DFT results

trigonal HfVSe2Te2 in P3m1
functional: MGGAC
density of electronic states g(E) within roughly 0.4 eV on either side of the Fermi level: 0.356 states/eV per atom
spin polarisation near the Fermi level: 55.07 %
maximum local spin moment: 1.673 Bohr magnetons

cubic Ag12In3Bi in Im-3m, -3.6% uniaxial strain along [001]
functional: r²SCAN
remark: doubtful: the k-mesh, or the interpolation on it, may be too coarse
density of electronic states g(E) within roughly 0.4 eV on either side of the Fermi level: 0.296 states/eV per atom

Ni3Cu in Pmmn
functional: PBEsol
density of electronic states g(E) within roughly 0.4 eV on either side of the Fermi level: 1.486 states/eV per atom
spin polarisation near the Fermi level: -51.15 %
maximum local spin moment: 0.486 Bohr magnetons

monoclinic La4GeAsSe2 in P2/m
functional: MS-PBEl
density of electronic states g(E) within roughly 0.4 eV on either side of the Fermi level: 0.314 states/eV per atom

CrSb2O6 in P42/mnm
functional: PBEsol
density of electronic states g(E) within roughly 0.4 eV on either side of the Fermi level: 0.221 states/eV per atom
spin polarisation near the Fermi level: -19.87 %
maximum local spin moment: 2.613 Bohr magnetons

tetragonal Co2AuCuN in P4/mmm
functional: r²SCAN
remark: not the ground state
density of electronic states g(E) within roughly 0.4 eV on either side of the Fermi level: 0.685 states/eV per atom
maximum local spin moment: 1.634 Bohr magnetons

MgFe2O4 in Imma
functional: vdW-DF-cx
density of electronic states g(E) within roughly 0.4 eV on either side of the Fermi level: 0.219 states/eV per atom
spin polarisation near the Fermi level: 11.21 %
maximum local spin moment: 3.669 Bohr magnetons
experiment: MgFe2O4 (spinel, Fd-3m): ordered moment 3.89 μB (for Fe, Fe3+ on tetrahedral A site, 14 mol% Mg on A sites, neutron diffraction)

monoclinic WV3O8 in P2/m
functional: SCAN
density of electronic states g(E) within roughly 0.4 eV on either side of the Fermi level: 0.353 states/eV per atom
spin polarisation near the Fermi level: 88.64 %
maximum local spin moment: 1.406 Bohr magnetons

Pd3PtCu4 in P4/mmm, P4/mmm order with 50% unlike pairs
functional: r²SCAN
density of electronic states g(E) within roughly 0.4 eV on either side of the Fermi level: 1.091 states/eV per atom
total energy with respect to the Im-3m-ordered phase: 3.735 meV per atom

hexagonal HfMo6P4 in P-6m2, at 1.5 GPa
functional: HSEsol
density of electronic states g(E) within roughly 0.4 eV on either side of the Fermi level: 0.462 states/eV per atom

Si7C6Ge in R3m, at 3 GPa
functional: r²SCAN+rVV10
remark: doubtful: the average over energy may be far from the value at the Fermi level itself, and can even change the other way
density of electronic states g(E) within roughly 0.4 eV on either side of the Fermi level: 0.108 states/eV per atom

trigonal SrCuTeO6 in P-31c, +0.8% biaxial strain in the (0001) plane
functional: PBEsol
density of electronic states g(E) within roughly 0.4 eV on either side of the Fermi level: 0.507 states/eV per atom
strain energy Es: 1.049 meV per atom
mean in-plane stress (negative in compression): 1.765 GPa

rhombohedral SnGe3Si10 in R3m, -2% biaxial strain in the (0001) plane
functional: GFN1-xTB (tight binding)
density of electronic states g(E) within roughly 0.4 eV on either side of the Fermi level: 0.122 states/eV per atom

SnZrV2Se8 in P2/m, at 1 GPa
functional: r²SCAN+D3(BJ)
density of electronic states g(E) within roughly 0.4 eV on either side of the Fermi level: 0.449 states/eV per atom
spin polarisation near the Fermi level: 61.80 %
maximum local spin moment: 1.490 Bohr magnetons

WB2 in P6/mmm, on the lattice of MnB2
functional: PBEsol
density of electronic states g(E) within roughly 0.4 eV on either side of the Fermi level: 0.346 states/eV per atom

orthorhombic Au7AgCuSn3 in Imm2, -1.2% uniaxial strain along [010]
functional: r²SCAN
density of electronic states g(E) within roughly 0.4 eV on either side of the Fermi level: 0.306 states/eV per atom
strain energy Es: 0.336 meV per atom
tension-positive uniaxial stress: -0.469 GPa